DFT results

PBEsol on HSE06 geometries run on monoclinic HfO2 (space group P21/c), Pd on Hf's site, charge -3, spin 1/2, about C1 symmetry, nucleus: O with 2 Hf at 1.95 to 2.02 Å and 1 Pd at 2.15 Å, 2.15 Å from the atom with the most spin finished: isotropic ¹⁷O HFCC = -53.2 MHz, uniaxial hyperfine constant b of the oxygen-17 nucleus (A∥ = a + 2b) = -9.46 MHz, ¹⁷O quadrupole coupling constant = -1.51 MHz, N↑ − N↓ in the atom's Voronoi cell = 0.066 electrons